Simulation summary

HfTi3Si3Ge [Pm] | DFT (PBEsol) | mean distance from the Hf site to its 7 nearest neighbours: 2.705 Å